DFT results

compound; space group; functional; remark; E_f [eV/atom]
In2S2Te; Immm; DFT (PBEsol); -; -0.4
AgAlSe2 (silver aluminum selenide); Amm2; PET-OMat-S (machine-learned potential); -; -0.5
MnFe3; P6_3/mmc; PET-OMat-S (machine-learned potential); -; 0.0
Mg3Hg3Se5Te; C2/m; BLYP; doubtful: it includes the strain energy of another functional's geometry; -0.7
WMn2Ni; P4/mmm; MACE-MPA-0 (machine-learned potential); -; 0.0
Ag2HgGeO4; Ama2; r2SCAN meta-GGA; -; -0.8
Li2SnGeSe4; Cm; HSE06 hybrid DFT; doubtful: it includes the strain energy of another functional's geometry; -0.8
Nb5Rh; C2/m; r2SCAN meta-GGA; -; -0.2
SnTiSe4; P-42c; DFT (PBEsol); -; -0.5
Sr2Mg2SiGe; Pmc2_1; DFT (PBEsol); -; -0.5
C12H18Cd2Cl4N6Te2; P-1; r2SCAN+D3(BJ); -; -0.2
Sr2LaTaO6; R-3; SevenNet-l3i5 (machine-learned potential); -; -3.1